vdW-DF3-opt1 gives Sc2FeCuCo4C2 (I4/mmm) (under 4 GPa) an electronic density of states near the Fermi level (within about 0.2 eV) of 0.573 states/eV per atom. DFT-r2SCAN predicts that titanium rhodium silicide (TiRhSi) (P63/mmc) has an electronic density of states near the Fermi level (within about 0.2 eV) of 0.626 states/eV per atom, a directionally averaged bare plasma frequency of 5.857 eV, an in-plane Drude plasma frequency of 4.174 eV, a Drude plasma energy ħω_p along the c axis of 8.251 eV, a product of resistivity and electron mean free path, averaged over directions of 8.168 10⁻¹⁶ Ω m² and a ρλ perpendicular to the c-axis of 16.17 10⁻¹⁶ Ω m². optB88-vdW gives cesium silver telluride (Cs3AgTe) (P63/m) (remark: doubtful) an electronic density of states near the Fermi level (within about 0.2 eV) of 0.369 states/eV per atom. HISS gives calcium silver copper silicide (CaAgCuSi2) (I-4m2) an electronic density of states near the Fermi level (within about 0.2 eV) of 0.239 states/eV per atom, a G_Hill of 50.48 GPa, an aggregate Young's modulus Y (VRH) of 126.8 GPa, an elastic stiffness c11 of 149.4 GPa, an elastic stiffness c12 of 36.74 GPa and an elastic stiffness c13 of 61.40 GPa. HISS predicts that Hf3TaCN3 (P4/mmm) has an electronic density of states near the Fermi level (within about 0.2 eV) of 0.263 states/eV per atom. DFT-PBEsol gives ordered Nb0.5Ta0.5WSi (Fmm2) (cell parameters taken from HfTaW2Si2) an electronic density of states near the Fermi level (within about 0.2 eV) of 0.777 states/eV per atom. BEEF-vdW gives intermetallic La3YBi4 (Cmmm) (+4.5% shear, axes [100] and [001]) an electronic density of states near the Fermi level (within about 0.2 eV) of 0.128 states/eV per atom, an elastic strain energy of 11.52 meV per atom and a τ_shear of 2.263 GPa. LDA (VWN) predicts that cubic perovskite BaMoO3 (Pm-3m) (uniaxial strain ∥ [001]: -0.5%) has an electronic density of states near the Fermi level (within about 0.2 eV) of 0.378 states/eV per atom. DFT-PBEsol predicts that Ba2Zn2SiAl (P-6m2) has an electronic density of states near the Fermi level (within about 0.2 eV) of 0.596 states/eV per atom, a G_Hill of 21.48 GPa, an aggregate Young's modulus Y (VRH) of 55.02 GPa, an elastic stiffness c11 of 74.27 GPa, an elastic stiffness c12 of 36.14 GPa and an elastic stiffness c13 of 22.47 GPa. DFT (LDA) predicts that SrCu4As2 (R-3m) has an electronic density of states near the Fermi level (within about 0.2 eV) of 0.244 states/eV per atom. DFT-PBEsol gives In3Al2P4Sb (R3m) (on the lattice of In3Ga2P4Sb) an electronic density of states near the Fermi level (within about 0.2 eV) of 0.082 states/eV per atom. AM05 gives intermetallic NiAu4Ag (P4/mmm) (+3% shear, axes [100] and [001]) an electronic density of states near the Fermi level (within about 0.2 eV) of 0.483 states/eV per atom. optPBE-vdW predicts that intermetallic Ti3TaSn2 (P-3m1) has an electronic density of states near the Fermi level (within about 0.2 eV) of 0.796 states/eV per atom. MVS predicts that ordered Hf3Te0.5Se1.5 (Amm2) has an electronic density of states near the Fermi level (within about 0.2 eV) of 0.287 states/eV per atom. rMS-RPBEl gives ZrAuCuSn (F-43m) an electronic density of states near the Fermi level (within about 0.2 eV) of 0.411 states/eV per atom. DFT (LDA) gives WSiC2 (R3m) an electronic density of states near the Fermi level (within about 0.2 eV) of 0.389 states/eV per atom and a Fermi-surface average of vF of 3.462 10⁵ m/s.